Computed values

| compound | system | method | remark | stable charge with the Fermi level at the VBM of amorphous HfO2 [e] | stable charge with the Fermi level at the CBM of amorphous HfO2 [e] |
|---|---|---|---|---|---|
| oxygen vacancy (V_O) close to the interface between amorphous HfO2 and amorphous Al2O3 | 4.1 Å into the amorphous HfO2 from interface 1, at a site bonded to 3 Hf | r2SCAN | one site in one model; shallow levels aren't counted; a lower structure may be missing | 2 | -2 |